A neutral Co vacancy in Co-Cu-In compound CoCuIn$_{2}$ in P4/mmm, No. 123 (32 atoms/cell) was studied in PBEsol+DMFT, where its largest lasting moment of a d shell in the paramagnet equals 0.610 μB and its largest instantaneous moment of a d shell equals 1.465 μB.
Vanadium substituting for Sb in chalcostibite copper antimony disulfide in Pnma, No. 62 (1 out of 8) was studied in PBEsol+DMFT, where its largest lasting moment of a d shell in the paramagnet equals 2.673 μB and its largest instantaneous moment of a d shell equals 2.933 μB.
layered perovskite distrontium ruthenate (100) (thickness t = 3.8 Å) was studied in PBEsol+DMFT, where its largest lasting moment of a d shell in the paramagnet equals 1.395 μB, its largest instantaneous moment of a d shell equals 1.933 μB and its mass enhancement of the quasiparticles equals 3.201.
Within PBEsol+DMFT, Cl substituting for F in MgTl$_{2}$MnF$_{6}$ (magnesium thallium manganese fluoride) in Fm-3m, No. 225 (1 out of 18) is found to have a largest lasting moment of a d shell in the paramagnet of 4.922 μB and a largest instantaneous moment of a d shell of 4.929 μB.
Within PBEsol+DMFT, a neutral Cr antisite on the Al site (next to 11 Al and 1 Cr) in Cr-Al compound CrAl$_{8}$ in I4/mmm, No. 139 (27 atoms/cell) is found to have a largest lasting moment of a d shell in the paramagnet of 2.717 μB and a largest instantaneous moment of a d shell of 3.165 μB.
Within PBEsol+DMFT, CsVSSe$_{2}$ in P-1, No. 2 is found to have a largest lasting moment of a d shell in the paramagnet of 0.737 μB, a largest instantaneous moment of a d shell of 1.881 μB and a mass enhancement of the quasiparticles of 2.023.
Within PBEsol+DMFT, Mo$_{2}$NbVSe$_{8}$ (molybdenum niobium vanadium selenide) in Pmm2, No. 25 is found to have a largest lasting moment of a d shell in the paramagnet of 0.416 μB, a largest instantaneous moment of a d shell of 1.859 μB and a mass enhancement of the quasiparticles of 1.241.
Sr$_{2}$Mn$_{2}$OSe$_{2}$F$_{2}$ in I4/mmm, No. 139 was studied in PBEsol+DMFT, where its largest lasting moment of a d shell in the paramagnet equals 4.789 μB and its largest instantaneous moment of a d shell equals 4.811 μB.
Ag substituting for Mn (12-fold site) in antiperovskite tetramanganese nitride in Pm-3m, No. 221 (1 out of 32) was studied in PBEsol+DMFT, where its largest lasting moment of a d shell in the paramagnet equals 3.880 μB and its largest instantaneous moment of a d shell equals 3.966 μB.
Within PBEsol+DMFT, Pt substituting for Cu (site 2 of 3) in Co-Ag-Cu compound Co$_{3}$Ag$_{2}$Cu$_{3}$ in P3m1, No. 156 (16.7% Pt-doped) is found to have a largest lasting moment of a d shell in the paramagnet of 1.342 μB and a largest instantaneous moment of a d shell of 1.792 μB.
Within PBEsol+DMFT, a neutral Co vacancy in Sc-Ir-Co compound Sc$_{2}$IrCo in Fm-3m, No. 225 (32 atoms/cell) is found to have a largest lasting moment of a d shell in the paramagnet of 0.444 μB and a largest instantaneous moment of a d shell of 1.473 μB.
The (100) face of Fe-Pt-Ni compound FePt$_{2}$Ni in I-4m2, No. 119 (thickness t = 3.7 Å) was studied in PBEsol+DMFT, where its largest lasting moment of a d shell in the paramagnet equals 2.940 μB and its largest instantaneous moment of a d shell equals 3.047 μB.
The (10-10) face of Mn-Sn compound MnSn in P6/mmm, No. 191 (thickness t = 12.3 Å) was studied in PBEsol+DMFT, where its largest lasting moment of a d shell in the paramagnet equals 3.311 μB and its largest instantaneous moment of a d shell equals 3.497 μB.
Within PBEsol+DMFT, Ca substituting for Mg (site 2 of 2) in Mg-Zr-Fe-Rh compound Mg$_{2}$ZrFeRh$_{4}$ in P4/mmm, No. 123 (1 out of 8) is found to have a largest lasting moment of a d shell in the paramagnet of 2.990 μB and a largest instantaneous moment of a d shell of 3.112 μB.
cubic Laves phase NbCo$_{2}$ was studied in PBEsol+DMFT, where its largest lasting moment of a d shell in the paramagnet equals 0.253 μB and its largest instantaneous moment of a d shell equals 1.755 μB.
Within PBEsol+DMFT, the Mg-Mo-Fe compound MgMoFe$_{4}$ in F-43m, No. 216 is found to have a largest lasting moment of a d shell in the paramagnet of 1.076 μB and a largest instantaneous moment of a d shell of 2.070 μB.
Within PBEsol+DMFT, HfTi$_{3}$CrC$_{5}$ (hafnium titanium chromium carbide) in R3m, No. 160 is found to have a largest lasting moment of a d shell in the paramagnet of 0.737 μB and a largest instantaneous moment of a d shell of 2.039 μB.
Within PBEsol+DMFT, Co8FeRu5Ni2 in I-42m is found to have a largest lasting moment of a d shell in the paramagnet of 1.203 μB, a largest instantaneous moment of a d shell of 2.132 μB and a mass enhancement of the quasiparticles of 1.815.
The (10-10) surface of Mn5Ni in P-62m (11.1 Å film) was studied in PBEsol+DMFT, where its largest lasting moment of a d shell in the paramagnet equals 3.642 μB and its largest instantaneous moment of a d shell equals 3.773 μB.
A neutral Fe vacancy (3-fold site) in Fe2SnBiO6 in R3 (40-atom cell) was studied in PBEsol+DMFT (remark: not the ground state), where its largest lasting moment of a d shell in the paramagnet equals 4.763 μB and its largest instantaneous moment of a d shell equals 4.785 μB.
A neutral P vacancy in SrNi$_{6}$P$_{2}$ (strontium nickel phosphide) in P4/mmm, No. 123 (36 atoms/cell) was studied in PBEsol+DMFT, where its largest lasting moment of a d shell in the paramagnet equals 0.429 μB and its largest instantaneous moment of a d shell equals 1.042 μB.
The (10-11) face of Mn$_{3}$Ge (manganese germanide) in P6$_{3}$/mmc, No. 194 (thickness t = 9.0 Å) was studied in PBEsol+DMFT, where its largest lasting moment of a d shell in the paramagnet equals 3.103 μB and its largest instantaneous moment of a d shell equals 3.365 μB.
Within PBEsol+DMFT, a neutral Ca vacancy (site 5 of 5) in Ca5MnP4 in Cm (30-atom cell) (remark: not the ground state) is found to have a largest lasting moment of a d shell in the paramagnet of 4.563 μB and a largest instantaneous moment of a d shell of 4.618 μB.
Within PBEsol+DMFT, the (110) face of Cs$_{2}$RbFeF$_{6}$ (cesium rubidium iron fluoride) in Fm-3m, No. 225 (thickness t = 6.5 Å) is found to have a largest lasting moment of a d shell in the paramagnet of 4.810 μB and a largest instantaneous moment of a d shell of 4.828 μB.